DFT results

compound; case; theory; calculated smallest direct gap [eV]
D4-ordered AgSbTe2; (110) facet, 6.0 Å film; DFT-PBEsol; 0.591